First-principles data

Task: estimate the DFT (PBEsol) result for Y7Pd2S2 (Imm2, No. 44).
Answer: volume 23.5 Å³/atom